Calculated properties

HISS gives germanium incorporated on the aluminum sublattice (Ge_Al) in sapphire (Al2O3) (net spin moment: 0 μB for charge +1, 1 μB for charge 0) (remark: one charge is never the lowest (negative U); such values missed their lab check) an E_rel (q = +1, from the q = 0 geometry) of 2.24 eV, a SHR in charge state +1, from the geometry of charge state 0 of 30, an effective harmonic phonon energy of the q = +1 potential energy curve in the +1/0 configuration coordinate diagram of 69 meV, an E_rel (q = 0, from the q = +1 geometry) of 2.27 eV, a SHR in charge state 0, from the geometry of charge state +1 of 33 and an effective harmonic phonon energy of the q = 0 potential energy curve in the +1/0 configuration coordinate diagram of 64 meV.

rev-vdW-DF2 predicts that the reaction H2* → 2 H* on Al/Sc-terminated Al3Sc(111) precovered with 16.4 Al per nm² (1.16 nm² cell) has a TS bond distance of the cleaving H–H bond of 1.13 Å, a modulus of the imaginary harmonic frequency of the transition structure on a rigid slab of 1199 cm-1 and a ZPE(TS) − ZPE(reactant state) of -0.05 eV.

PBEsol ΔSCF on r2SCAN+rVV10 geometries gives a surface Si atom (bonded to 2 Si, and to N and Co of the adsorbate; 1.5 Å below the adsorbate-free surface's top heavy atom) beside reacted Co(CO)3(NO) (turned into C3HCoNO4 (with H from the slab, on Si)) on silicon (100) surface (2×1) whose dimers each carry one hydrogen atom and one OH group, with all the groups on the same side of the row (areal coverage of 0.85 per square nanometer) (remark: its lab check passed, but had no case like this; the surface is metastable, as it has a lower form; other products may be lower) a BE(Si 2p3/2) relative to E_vac of the surface prior to adsorption (single-line experimental calibration) of 104.56 eV and a Si 2p3/2 chemical shift referenced to the substrate's own Si 2p3/2 line of 0.85 eV.

r2SCAN on r2SCAN+rVV10 geometries gives intact adsorbed SiHMe3 on (100)-oriented Si0.5Ge0.5 with a bare surface (tilted dimers, p(2×2) superstructure) (areal coverage of 0.82 per square nanometer) (remark: one random arrangement of the alloy) a change in vacuum level on adsorption (after minus before) of -0.93 eV.

HSE06 on r2SCAN geometries predicts that interstitial Na at the Si core of the basal 90° Shockley partial in SiC in P63mc (4H polytype, Burgers vector 1/3⟨1-100⟩, line along ⟨11-20⟩, glide plane (0001), core structure: glide set, with the single-period reconstruction, one defect per 12.3 Å of line) (remark: the same calculation in r2SCAN missed its lab check in Si; the clean core has a lower form, which was corrected for) has a segregation energy to the dislocation with EF at VBM + 0.76 eV, sign chosen so that positive means attraction of 1.89 eV and a segregation energy to the dislocation with EF at VBM + 2.61 eV, sign chosen so that positive means attraction of 1.97 eV.

rev-vdW-DF2 predicts that Ni(CH2CHCH2)2 on Al/Ni-terminated NiAl(110) in the presence of preadsorbed CH3CH(CH2)CH3 (2.1 × 10¹⁴ cm⁻²) (periodic surface cell of 0.94 square nanometres) (remark: this method missed its lab check on clean surfaces) has an adsorption energy (negative values indicate binding) of -0.91 eV and a weakening of adsorption relative to the clean surface (positive if weaker) of 0.05 eV.

r2SCAN+rVV10 gives the band of the bend of CH bonded to two C and Ru (mixed with the C-C stretch of CH bonded to two C and Ru; the highest in wavenumber of 6 such; 2 modes per cell) at the reacting site after the step RuCp2 → Ru(C5H5)* + C5H5* on bare Rh(111) surface (slab model with a cell area of 1.0 nm²) (remark: such values missed their lab check in r2SCAN+rVV10; the product may have lower forms) an intensity-weighted average harmonic wavenumber of 1437 cm-1 and an ω_harm (D in place of H) of 1320 cm-1.

PBEsol ΔSCF on r2SCAN+rVV10 geometries predicts that an O atom (bonded to C, and to Ga of the surface) of intact adsorbed acetic acid on bare (110) face of In0.5Ga0.5As (areal coverage of 0.69 per square nanometer) (remark: its lab check passed, but had no case like this; the alloy is an ordered stand-in; less sure, as electrons probably drifted into a level that the hole pulls down) has a BE(O 1s) relative to E_vac of the surface prior to adsorption (single-line experimental calibration) of 537.67 eV.

r2SCAN+rVV10 predicts that GaAs(110) slab, initially bare, with O surface coverage of 2.2 atoms per square nanometre (in-plane supercell area: 1.35 nm2) (remark: a rebuilt layer, which a real surface needn't reach) has an average Bader charge, before surface modification, on surface Ga atoms that receive 2 added O of 0.68 e, a mean Bader charge of surface Ga bonded to 2 added O, after modification of 1.28 e, an avg. Ga-As back bond length, surface before modification, intact bonds, surface Ga with 2 added O of 2.415 Å and an average length of the unbroken Ga–As back bonds after surface modification, for surface Ga atoms with 2 added O attached of 2.492 Å.

RPBE gives a single Ir adatom at a close-packed step of Nb(110) (remark: the same calculation in r2SCAN+rVV10 missed its lab check on metal adatoms; the adatom is metastable, as it's lower once it enters or rearranges the surface; the slab's magnetism may be an artefact) an adsorption energy at the step foot, relative to the free atom (negative = bound) of -7.490 eV.

r2SCAN+rVV10 predicts that an isolated Al adatom on Ta(110) under 3% biaxial compressive strain has a shortest distance to an Ta atom at the most stable adsorption site of 2.64 Å, an elevation above the unadsorbed surface's outermost atom at the energetically lowest site of 1.96 Å, a net Bader charge at the lowest-energy adsorption site of 0.16 e and an absolute value of the Hirshfeld-projected spin moment on the adatom, most stable site of 0.00 Bohr magnetons.

LAK on r2SCAN geometries gives the metal atom (of those within 4 Å) whose 1s level changes most at interstitial H (charge +1) in amorphous oxide with a metal composition of In:Ga:Zn = 2:1:3 (remark: such values missed their lab check, which had only other elements; a learned potential made the glass; some sites include a lasting rearrangement of the glass) a mean abs(C_Q) of ¹¹⁵In over 12 sites where the atom is In of 202 MHz, an unsigned quadrupolar coupling C_Q of the ¹¹⁵In nucleus, lowest value among 12 sites where the species is In of 33 MHz, a ¹¹⁵In nuclear quadrupole coupling constant C_Q (absolute value, maximum over 12 indium sites) of 288 MHz, a 1σ spread in the magnitude of C_Q(¹¹⁵In) across 12 In sites of 75 MHz, a mean magnitude of the ¹¹⁵In quadrupolar coupling constant C_Q over the 6 sites coordinated by 5 O of 215 MHz and a mean magnitude of the ¹¹⁵In quadrupolar coupling constant C_Q over the 5 sites coordinated by 6 O of 196 MHz.

HSE predicts that the zinc-vacancy pair (Zn_Cu–V_O) in cuprite (Cu2O) (charge-state-specific ground-state geometry) (remark: not checked against measurements) has a one third of the trace of the isotropic elastic dipole tensor, Tr(P)/3, in the +1 charge state with the Fermi energy at the valence-band edge (positive if the defect expands the lattice) of -11.3 eV.

r2SCAN molecular dynamics gives the As primary knock-on atom (PKA) in cubic AlAs in F-43m, #216 (T = 0 K, N = 144 atoms, CN = 4 (Al), PKA direction [0.75 0.4 1], 54° off the PKA→Al bond vector, impact parameter b = 1.4 Å to As 3.8 Å ahead) a max. PKA displacement (E_PKA = 6.91 eV) of 1.98 Å, a max. PKA displacement (E_PKA = 8.29 eV) of 2.24 Å, a max. PKA displacement (E_PKA = 9.95 eV) of 2.60 Å, a max. PKA displacement (E_PKA = 11.9 eV) of 3.45 Å, a max. PKA displacement (E_PKA = 14.3 eV) of 4.28 Å and a max. PKA displacement (E_PKA = 15.7 eV) of 5.49 Å.

DD-PBE0 on HSE06 geometries predicts that the chlorine-vacancy pair (Cl_O–V_O) in monoclinic ZrO2 in P2_1/c, #14 (charge +2, spin 1/2, on the O site with 3 Zr at a mean 2.09 Å and the O site with 3 Zr at a mean 2.09 Å, about C1 symmetry, nucleus: Zr with 6 O at 2.03 to 2.28 Å, 3.48 Å from the atom with the most spin) has a spin density integrated over the atom's Voronoi cell of 0.224 electrons.

PBEsol ΔSCF on r2SCAN+rVV10 geometries predicts that a surface Ti atom (bonded to 5 O, and to Cl of the adsorbate; 0.7 Å below the adsorbate-free surface's top heavy atom) beside intact adsorbed AlMe2Cl on clean anatase TiO2(101) (areal coverage of 0.86 per square nanometer) (remark: its lab check passed, but had no case like this; less sure, as electrons probably drifted into a level that the hole pulls down; less sure for a transition metal in a compound) has a Ti 2p3/2 chemical shift referenced to the substrate's own Ti 2p3/2 line of -0.02 eV.